{"formula": "Al2N2NbV3", "sg": "P3m1, No. 156", "xc": "DFT-LDA", "remark": "doubtful: it includes the strain energy of another functional's geometry", "ΔEf [eV atom⁻¹]": -0.97}
{"formula": "AuCdY2", "sg": "Fm-3m, No. 225", "xc": "DFT (PBEsol)", "ΔEf [eV atom⁻¹]": -0.61}